crystal	space group	system	theory	average DOS within approximately ±0.2 eV of the Fermi level [states/eV per atom]
Zr₂Sn	Pnma	(001) facet, film 13.7 angstroms in thickness	LDA	1.019
Ta₃Ru₄Al	P4/mmm	-	r²SCAN+SOC	0.581